Computed values

Q: What does HSE06 on r²SCAN+rVV10 geometries give for tetragonal P42/nmc HfO2 with Y substituting 12.5% of the cation sites and charge-compensating vacancies on 3.12% of the O sites (stress-free, one quasi-random Hf28Y4O62 cell) (remark: the same calculation in r2SCAN+rVV10 missed its lab check; the tetragonal cell is distorted, and is tetragonal only on average)?
A: The energy relative to the polar orthorhombic Pca2_1 phase is -7.5 meV per formula unit.

Task: estimate the B3LYP-D4/C-PCM result for the aqueous cleavage of the As-O bond of As(OH)2-OAs(OH)2 (a cluster model of the native oxide of a III-V compound of As) by F⁻ (3 further explicit waters, etchant at 1 mol/L, associative path) (remark: this method missed its lab check).
Answer: free-energy increase ΔG at 25 °C between the two states identified by ωB97M-V as setting the barrier 62.8 kJ/mol

Q: What does HSE06-D3(BJ)//r²SCAN+rVV10 give for the reaction O-H* + HfCl4 → O-HfCl3* + HCl (first ligand exchange) on α-quartz SiO2(0001) with 9.7 geminal silanols per nm² (1.44 nm² cell) (remark: not checked against measurements)?
A: The adsorption energy before reaction (negative if bound) is -1.16 eV, the E(separated products) − E(separated reactants) is -0.38 eV, the best-site reaction energy including product desorption, from separated reactants to separated products (best of the sites found) is -0.70 eV, the reaction energy ΔE, separated reactants → adsorbed products (before desorption) is -0.73 eV and the energy cost of desorbing the gaseous product from the surface is 0.35 eV.

Q: What does RPA@PBEsol//r²SCAN+rVV10 give for the reaction 1/2 Br2(g) → Br(surface) on initially bare Si0.5Ge0.5(100), with buckled dimers (p(2×2)), after adsorbing 9.8 Br per nm² (1.23 nm² cell) (remark: r2SCAN+rVV10 missed its lab check on metals; a rebuilt layer, which a real surface needn't reach; one random arrangement of the alloy)?
A: The ΔEr averaged over coverage from 0 to this value is -1.61 eV.

Q: What does r²SCAN+rVV10 give for SiCl4 adsorbed on GaN(0001), with H on three in four of the top Ga atoms (coverage 0.95 per nm², intact) (remark: the slab has an unscreened polarization field; at best metastable, as a reacted form is lower in r2SCAN+rVV10; a bond of the surface opens)?
A: The adsorption-induced deformation energy of the surface is 0.20 eV, the energy cost of distorting the adsorbate from its free geometry to its adsorbed geometry is 0.03 eV, the interaction energy of the deformed adsorbate and surface is -1.00 eV, the nonlocal vdW term of the adsorption energy is -0.44 eV, the ΔZPE of adsorption is 0.02 eV and the highest harmonic wavenumber of the adsorbate is 634 cm^-1.

Q: What does RPBE give for in-plane diffusion of O in the Σ = 7 (321)[-111] symmetric tilt grain boundary of Rh (fcc) (remark: the same calculation in r2SCAN missed its lab check)?
A: The diffusion barrier of interstitial O along [-111] is 0.40 eV and the diffusion barrier of interstitial O along [1-45] is 0.79 eV.

Q: What does HSE06//r²SCAN+rVV10 give for initially bare bixbyite In2O3(111), after replacing 6.8 O per nm² by S (1.78 nm² cell)?
A: The VBM of the upper half of the slab vs. vacuum is -6.98 eV and the lowest unoccupied state in the upper half of the slab, referenced to the vacuum level is -4.26 eV.

Task: estimate the B3LYP-D4/C-PCM result for Ge-Si bond oxidation in an aqueous medium with HO2⁻ as the oxidant (SiGe represented by a GeHF2-SiH3 cluster) (3 further explicit waters, etchant at 1 mol/L, multistep oxidation) (remark: this method missed its lab check; ωB97M-V's barriers for Ge and SiGe are far above those from measured etch rates).
Answer: free-energy increase ΔG at 25 °C between the two states identified by ωB97M-V as setting the barrier 61.5 kJ/mol

Task: estimate the a collision-limit estimate on CCSD(T)//PBE0-D3(BJ) result for the gas-phase reaction Mo(EtCp)(CO)2(NO) → Mo(EtCp)(CO)(NO) + CO (remark: not checked against measurements).
Answer: log₁₀ of the upper-bound high-pressure-limit rate coefficient in s⁻¹ at 200 °C -4.4, log₁₀ of the upper-bound high-pressure-limit rate coefficient in s⁻¹ at 300 °C -0.5 and log₁₀ of the upper-bound high-pressure-limit rate coefficient in s⁻¹ at 400 °C 2.2

Q: What does PBEsol + Boltzmann transport with electron-phonon scattering give for Zr2Ag (space group I4/mmm) (remark: the same calculation in r2SCAN missed its lab check)?
A: The phonon-limited electrical resistivity along a at 295 K is 29.9 uOhm cm, the phonon-limited electrical resistivity along c at 295 K is 22.0 uOhm cm, the phonon-limited ρ (295 K, from direction-averaged σ) is 26.7 uOhm cm and the electron mean free path at 295 K, ρλ/ρph is 5.17 nm.

Q: What does harmonic transition-state theory on r²SCAN+rVV10//rev-vdW-DF2 give for Al(N(CH3)2)3Cl → Al(N(CH3)2)3 + Cl (all species adsorbed, RuAl(100), Al termination) (remark: the same calculation in rev-vdW-DF2 missed its lab check on barriers)?
A: The base-10 logarithm of the forward reaction rate constant in s⁻¹ at 200 °C is 2.9, the base-10 logarithm of the forward reaction rate constant in s⁻¹ at 300 °C is 4.8, the base-10 logarithm of the forward reaction rate constant in s⁻¹ at 400 °C is 6.0 and the log10 of the reverse rate constant in s⁻¹ at 300 °C, per site at unit coverages is 4.8.

Q: What does r²SCAN ΔSCF give for an In atom (neighbours O at 2.05, 2.06, 2.10 and 2.11 Å; nearest metal Zn at 3.07 Å; 2.53 Å from the defect) at an O vacancy (charge +2; the missing O was bonded to 1 In, 1 Ga and 1 Zn; nearest metals Ga at 2.1 Å, In at 2.5 Å, Zn at 2.5 Å, In at 3.3 Å and Ga at 3.4 Å) in InGaZnO4 in a low-density amorphous state at 4.75 g/cm³ (remark: not checked against measurements; a learned potential made the glass; without the cell's charged background, about 0.2 eV higher per unit of positive charge)?
A: The EB(In 3d) − ⟨EB(In 3d, defect-free film)⟩ is 0.81 eV.